First-principles data

## TmAu$_{3}$ intermetallic (I4/mmm)
r2SCAN with the RPA's correction results
mean energy of a vacancy set including the random-phase approximation correction: 1.02 eV